Within r2SCAN meta-GGA, ZrReTc in Imma is found to have a bulk modulus B of 245 GPa.

intermetallic Hf3TiNi2 in No. 42 was studied in DFT (PBE), where its bulk modulus B equals 133 GPa.

LaOs3B2 (lanthanum osmium boride) in No. 191 (non-spin-polarized) was studied in r2SCAN meta-GGA, where its bulk modulus B equals 257 GPa.

Na2CdCl4 (sodium cadmium chloride) in No. 74 was studied in r2SCAN meta-GGA, where its bulk modulus B equals 25 GPa.

Within DFT (PBE), LiI in C2/c is found to have a bulk modulus B of 6 GPa. Experimentally, LiI (NaCl structure, Fm-3m) has a bulk modulus of 17.26 GPa (ultrasonic).

Rb2LiLaH6 (rubidium lithium lanthanum hydride) in No. 225 (non-spin-polarized) was studied in r2SCAN meta-GGA, where its bulk modulus B equals 18 GPa.

intermetallic EuPdZn in No. 62 was studied in r2SCAN meta-GGA, where its bulk modulus B equals 69 GPa.

Within r2SCAN meta-GGA, YScNiSi2 in C2/m is found to have a bulk modulus B of 112 GPa.